Hf at the (11-22)[1-100] symmetric tilt grain boundary in hcp Ru, substituting for Ru 2.3 Å from the boundary plane, one solute atom per 0.95 nm²
functional: DFT (r2SCAN)
remark: this method missed its lab check
segregation energy relative to a substitutional site in bulk Ru (negative = favorable segregation): -0.16 eV